Computed values

- AuGa5Te8 (space group C2), neutral Te interstitial, 56-atom cell, from the pure elements: SevenNet-0 (machine-learned potential) formation energy E$_{f}$ 1.19 eV
- monoclinic Pd$_{2}$CsF$_{5}$ (space group C2/c), H$_{\mathrm{i}}$ (q = 0), 32-site supercell, all Δμ = 0 relative to the elemental phases: r2SCAN+D3(BJ)-ATM (remark: doubtful: it includes the strain energy of another functional's geometry) formation energy E$_{f}$ -1.12 eV
- CdI2-type hafnium ditelluride: rev-vdW-DF2 cell volume per atom 29.9 Å³/atom
- trigonal Ba$_{2}$H$_{3}$Br (space group P$\bar{3}$m1), Se$_{\mathrm{Br}}$, substitution level 1/9: r2SCAN+D4 (remark: doubtful: the k-mesh, or the interpolation on it, may be too coarse) net spin magnetic moment per cell 0.482 μB, highest spin magnetic moment among all atomic sites 0.055 μB
- hexagonal Laves phase ReBe$_{2}$ (10$\bar{1}$0) surface, 11.3 Å thick film: HSE06 density of states within about 0.2 eV of the Fermi energy 0.316 states/eV per atom
- orthorhombic CoZr$_{3}$Ge$_{2}$ (space group Pnma): PBEsol θ$_{D}$ from elastic constants 387.3 K
- titanium(III) oxide, (11$\bar{2}$0) surface slab, ~8 Å thick, outermost O replaced by Se: HSE06 calculated E$_{gap}$ 0.00 eV
- monoclinic SnGePb$_{3}$Si$_{3}$ (space group Cm): SCAN ΔH$_{f}$ 0.31 eV atom⁻¹